Computed values

Compound  Case  Functional  Remark  Result
surface reaction cyclo[C(CC)CCHCCHCH](ads) → cyclo[C(CC)CCCCHCH](ads) + H(ads) on Ru(10-11)  -  r2SCAN+rVV10//rev-vdW-DF2  not checked against measurements  energy change of the surface reaction, each species adsorbed on its own 0.23 eV
the reaction cyclo[C(CHCH)CCHCHCH]* + O* → cyclo[C(CCH)CCHCHCH]* + OH* on Ir(211)  -  RPBE//rev-vdW-DF2  not checked against measurements  energy change of the surface reaction, each species adsorbed on its own -0.03 eV
reaction (EtCp)* → cyclo[C(CHCH3)CHCHCHCH]* + H* on Si-terminated IrSi(011) (axes b < a < c)  -  RPBE//rev-vdW-DF2  not checked against measurements  energy change of the surface reaction, each species adsorbed on its own 0.19 eV
H-covered Si₀.₅Ge₀.₅(100)-(2×1) in which both atoms of every dimer carry one H each  reaction Ge-H* + SiH3Me → Ge-SiH2Me* + H2 (SiH3Me = methylsilane), 1.22 nm² surface unit cell  HSE06-D3(BJ)//r2SCAN+rVV10  not checked against measurements; one random arrangement of the alloy  ΔE, separated reactants → adsorbed products -0.49 eV; energy of the separated products relative to the separated reactants -0.44 eV; product desorption energy 0.05 eV
Mo (110), bare  reaction Hf(NMe2)4 → Hf(NMe2)3* + NMe2* (Hf(NMe2)4 = tetrakis(dimethylamido)hafnium) at a full inhibitor layer of acetic acid (bound by AcOH → C2H3O* + O* + ½ H2; 3.9 per nm²), 1.54 nm² surface unit cell  rev-vdW-DF2//r2SCAN+rVV10  not checked against measurements  ΔE, separated reactants → adsorbed products -1.16 eV
amorphous SiO₂ surface bearing 4.1 OH groups per nm²  reaction O-[C5H13O2Si]* + Ru(EtCp)(dmpd) → O-Ru(EtCp)* + [C5H13O2Si]dmpd (Ru(EtCp)(dmpd) = (2,4-dimethylpentadienyl)(ethylcyclopentadienyl)ruthenium) at a full inhibitor layer of trimethoxy(propyl)silane (bound by Si(nPr)(OMe)3 + H* → SiC5H13O2* + CH4O; 2.8 per nm²), less one molecule per cell,, 1.45 nm² surface unit cell  optB88-vdW//r2SCAN+rVV10  not checked against measurements; one patch of a glass that a learned potential made; the slab has a lower form  ΔE, separated reactants → adsorbed products 1.65 eV
*PF₂ → *PF + *F over Rh(211)  -  optB88-vdW//rev-vdW-DF2  not checked against measurements  energy change of the surface reaction, each species adsorbed on its own -0.69 eV
β-Si3N4(0001) with 6.0 OH and 6.0 NH per nm²  reaction O-H* + Ru(acac)3 → O-Ru(acac)2* + Hacac (Ru(acac)3 = tris(acetylacetonato)ruthenium), 1.50 nm² cell  rev-vdW-DF2//r2SCAN+rVV10  not checked against measurements; the slab has a lower form  ΔE, separated reactants → adsorbed products -0.60 eV; energy of the separated products relative to the separated reactants 0.57 eV; product desorption energy 1.18 eV
Al(CH₂CHCH₂)I₂* → Al(CH₂CHCH₂)I* + I* on Al/Ir-terminated IrAl(110)  -  optB88-vdW//rev-vdW-DF2  this method puts whole depositions too far uphill  energy change of the surface reaction, each species adsorbed on its own -0.03 eV
amorphous HfO₂ surface bearing 6.7 OH groups per nm²  reaction [C2H5O]* + HfCp(NMe2)3 → NMe2* + [C2H5O]Hf(C5H5)(NMe2)2 (HfCp(NMe2)3 = (cyclopentadienyl)tris(dimethylamido)hafnium) at a full inhibitor layer of ethanol (bound by EtOH + OH* → C2H5O* + H2O; 5.9 per nm²), 1.19 nm² surface unit cell  ωB97M-V//r2SCAN+rVV10  not checked against measurements; in the adsorbed product the ligand only bridges to the surface; one patch of a glass that a learned potential made  ΔE, separated reactants → adsorbed products 1.66 eV
reaction Ta(N(CH3)2)* → Ta(CH3NCH2)* + H* on Si-terminated TaSi2(10-12)  -  rev-vdW-DF2  this method puts whole depositions too far uphill  energy change of the surface reaction, each species adsorbed on its own 0.11 eV
*CH₃NC → *CH₂NC + *H over W(110)  -  optB88-vdW//rev-vdW-DF2  not checked against measurements  energy change of the surface reaction, each species adsorbed on its own 0.07 eV
SiH₂F* → SiHF* + H* on the Mo/Si-terminated (110) surface of tetragonal MoSi₂  -  optB88-vdW//rev-vdW-DF2  not checked against measurements  energy change of the surface reaction, each species adsorbed on its own -0.02 eV
elementary step SiHI₂* → SiHI* + I* on the Si-terminated (210) surface of TiSi (cell with b < c < a)  -  RPBE//rev-vdW-DF2  not checked against measurements; a bond is so stretched that an adsorbate may be little more than its pieces  energy change of the surface reaction, each species adsorbed on its own 0.01 eV
reaction Al(iPr-amd)* → Al* + iPr-amd* on Cu(111)  iPr-amd: N,N'-diisopropylacetamidinate  RPBE//rev-vdW-DF2  this method puts whole depositions too far uphill  energy change of the surface reaction, each species adsorbed on its own 2.51 eV
amorphous Al₂O₃ surface bearing 7.2 OH groups per nm²  reaction [C5H7O2]* + Mo(cht)(CO)3 → [C5H7O2]Mo(cht)(CO)2* + CO (Mo(cht)(CO)3 = tricarbonyl(cycloheptatriene)molybdenum) at a full inhibitor layer of acetylacetone (enol) (bound by Hacac + OH* → C5H7O2* + H2O; 3.6 per nm²), 1.11 nm² surface unit cell  rev-vdW-DF2//r2SCAN+rVV10  not checked against measurements; one patch of a glass that a learned potential made; the separated products may be too high; the slab has a lower form  energy of the separated products relative to the separated reactants 1.49 eV
H-terminated Si(100)-(2×1) (one H per dimer atom)  etch step F2(g) → F (on a further Si) + F (on the site's own Sn and its neighbour Si), with the surface's Sn-Si parted (the first reaction of F2 near the Sn-Si back bond of (*Si)2(*SiH)SnH; Sn in place of the reacting Si atom), 1.18 nm² supercell  HSE06-D3(BJ)//r2SCAN+rVV10  not checked against measurements  reaction energy from separated reactants to product -5.85 eV
HN(CH₃)₂* → N(CH₃)₂* + H* on N/Ti-terminated TiN(100)  -  r2SCAN+rVV10//rev-vdW-DF2  not checked against measurements  energy change of the surface reaction, each species adsorbed on its own 0.45 eV
clean C54-TiSi₂(001) surface  reaction [C6H6N]* + HfCl4 → Cl* + [C6H6N]HfCl3 at a full inhibitor layer of aniline (bound by aniline → C6H6N* + H*; 4.5 per nm²), less one molecule per cell,, 1.57 nm² surface unit cell  r2SCAN+rVV10  not checked against measurements; the slab has a lower form  energy of the separated products relative to the separated reactants 0.51 eV
the reaction Al(N(CH3)2)2(Me-amd)* → Al(N(CH3)2)2* + Me-amd* on Al-terminated RuAl(100)  Me-amd: N,N'-dimethylacetamidinate  optB88-vdW//rev-vdW-DF2  this method puts whole depositions too far uphill  energy change of the surface reaction, each species adsorbed on its own -0.20 eV
the reaction Ni(CH3CH(CH2)CH3)(tmeda)Cl* + H* → Ni(tmeda)Cl* + CH3CH(CH3)CH3* on Al/Ni-terminated NiAl(110)  tmeda: tetramethylethylenediamine  r2SCAN+rVV10//rev-vdW-DF2  this method puts whole depositions too far uphill  energy change of the surface reaction, each species adsorbed on its own -1.44 eV
*SiCl₃ → *SiCl₂ + *Cl over Ni(111)  -  RPBE//rev-vdW-DF2  not checked against measurements  energy change of the surface reaction, each species adsorbed on its own -0.61 eV
the reaction Ti(N(CH3)2)* → Ti* + N(CH3)2* on Al-terminated Al3Ti(110)  -  r2SCAN+rVV10//rev-vdW-DF2  this method puts whole depositions too far uphill; the program warned about an electronic state  energy change of the surface reaction, each species adsorbed on its own 0.47 eV